Computed values

A Zn atom (bonded to 5 O; 3.94 Å from the defect) at an O vacancy (charge 0; the missing O was bonded to 2 In and 1 Zn; nearest metals In at 1.8 Å, In at 1.8 Å, Zn at 2.9 Å, Zn at 3.4 Å and Ga at 3.6 Å) in amorphous InGaZnO4 was studied in HSE06 on r2SCAN geometries (remark: such values missed their lab check; a learned potential made the glass), where its ⁶⁷Zn quadrupole coupling C_Q (eQV_zz/h) equals -19.1 MHz.